Simulation summary

PBEsol+DMFT gives Cr3FeCo4 in #139 (-1.5% biaxial strain parallel to (001)) a calculated energy gap of 0.00 eV.

r²SCAN+D3(BJ) gives COS in #160 a calculated energy gap of 5.11 eV.

SCAN0 gives Na2CdSnSSe3 in #8 a calculated energy gap of 2.80 eV.

HSE06 hybrid DFT predicts that GaAl3P4 in Pmm2 (-1.5% biaxial strain in the (100) plane) has a calculated energy gap of 2.08 eV.